Simulation summary

transition state for O diffusion into Al/Rh-terminated RhAl(110), O areal density 1.3 × 10¹⁴ cm⁻², lowest-energy subsurface site no deeper than 2.15 Å ↔ lowest-energy site at 2.15–4.3 Å depth | rev-vdW-DF2 | height of O relative to the top atomic plane of the clean surface -2.21 Å | shortest O–Al distance 1.75 Å | atoms-in-molecules (AIM) charge of oxygen -1.43 e